orthorhombic PbCsI₂Cl [Pmn2₁, No. 31] | r2SCAN meta-GGA | mixing enthalpy with respect to Pnma CsPbI₃ and Pnma CsPbCl₃ 12.96 meV per atom